An ordered monolayer of C6H6O (R-OH → RO* + H*, R = phenyl, H* on a surface anion) on bare α-Al2O3(1-102) (4.11 molecules per nm², 2 per cell) was studied in r2SCAN+rVV10 on rev-vdW-DF2 geometries (remark: this kind of calculation missed its lab check; such changes were mostly too negative), where its coating-induced vacuum level shift without band bending equals -0.15 eV.
Within optB88-vdW on rev-vdW-DF2 geometries, an ordered monolayer of the alkyne C8H6 (R-C≡CH → RCC* + ½ H2, R = phenyl) on adsorbate-free TiN(100) (3.2 molecules per nm², 2 per cell) (remark: this kind of calculation missed its lab check; such changes were mostly too negative; noisy by about 0.05 eV) is found to have a Φ_coated − Φ_uncoated of 0.97 eV.
Within optB88-vdW on rev-vdW-DF2 geometries, an ordered monolayer of the phosphonic acid C12H24F3O3P (R-PO(OH)2 → RPO3H* + H*, R = 12,12,12-trifluorododecyl, H* on a surface anion) on clean rutile SnO2 (110) surface (4.66 molecules per nm², 2 per cell) (remark: this kind of calculation missed its lab check; sensitive to the slab's thickness; such changes were mostly too negative; not every molecule is bonded to the surface) is found to have a coating-induced vacuum level shift without band bending of -0.24 eV.
An ordered monolayer of the alcohol C10H5F17O (R-OH → RO* + ½ H2, R = 1H,1H,2H,2H-perfluorodecyl) on bare Ta(110) (2.61 molecules per nm², 1 per cell) was studied in r2SCAN+rVV10 on rev-vdW-DF2 geometries (remark: this kind of calculation missed its lab check; such changes were mostly too negative), where its Φ_coated − Φ_uncoated equals -0.95 eV.
Within r2SCAN+rVV10 on rev-vdW-DF2 geometries, an ordered monolayer of the carboxylic acid C7H5F9O2 (R-COOH → RCOO* + ½ H2, R = 1H,1H,2H,2H-perfluorohexyl) on clean Ni(111) (2.4 molecules per nm², 1 per cell) (remark: this kind of calculation missed its lab check; such changes were mostly too negative) is found to have a Φ_coated − Φ_uncoated of 0.33 eV.
An ordered monolayer of the thiol C12H26S (R-SH → RS* + H*, R = dodecyl, H* on a surface anion) on bare RuO2(110) (2.55 molecules per nm², 1 per cell) was studied in rev-vdW-DF2 (remark: this kind of calculation missed its lab check; r2SCAN+rVV10's magnetism here may be an artefact; such changes were mostly too negative; without spin, though the layer may be magnetic), where its Φ_coated − Φ_uncoated equals -0.85 eV.
An ordered monolayer of the aminosilane C22H49NSi (O-H* + R-SiMe2(NMe2) → O-SiMe2R* + HNMe2, R = octadecyl) on Si(111), with one OH on each top Si atom (2.23 molecules per nm², 2 per cell) was studied in rev-vdW-DF2 (remark: this kind of calculation missed its lab check; such changes were mostly too negative), where its coating-induced vacuum level shift without band bending equals -0.31 eV.
Within BEEF-vdW on rev-vdW-DF2 geometries, an ordered monolayer of the carboxylic acid C12H25NO2 (R-COOH → RCOO* + ½ H2, R = 11-aminoundecyl) on clean Pt(111) (4.28 molecules per nm², 2 per cell) (remark: this kind of calculation missed its lab check; such changes were mostly too negative) is found to have a Φ_coated − Φ_uncoated of -2.53 eV.
Within r2SCAN+rVV10 on rev-vdW-DF2 geometries, an ordered monolayer of the phosphonic acid C8H19O3P (R-PO(OH)2 → RPO3* + H2, R = octyl) on clean Ag(111) (3.97 molecules per nm², 2 per cell) (remark: this kind of calculation missed its lab check; such changes were mostly too negative) is found to have a Φ_coated − Φ_uncoated of 0.71 eV.
An ordered monolayer of the amine C18H39N (R-NH2 → RNH2*, R = octadecyl) on bare tetragonal W2N(001), of the β-Mo2N type (3.64 molecules per nm², 2 per cell) was studied in BEEF-vdW on rev-vdW-DF2 geometries (remark: this kind of calculation missed its lab check; such changes were mostly too negative), where its Φ_coated − Φ_uncoated equals -2.16 eV.
Within optB88-vdW on rev-vdW-DF2 geometries, an ordered monolayer of the thiol C2H6S (R-SH → RS* + ½ H2, R = ethyl) on clean Al(111) (4.84 molecules per nm², 1 per cell) (remark: this kind of calculation missed its lab check; such changes were mostly too negative; noisy by about 0.05 eV; a thicker slab binds a little more weakly) is found to have a Φ_coated − Φ_uncoated of -0.88 eV.
Within BEEF-vdW on rev-vdW-DF2 geometries, an ordered monolayer of the alkyne C14H26 (R-C≡CH → RCC* + ½ H2, R = dodecyl) on clean Rh(111) (5.36 molecules per nm², 1 per cell) (remark: this kind of calculation missed its lab check; such changes were mostly too negative) is found to have a Φ_coated − Φ_uncoated of -1.33 eV.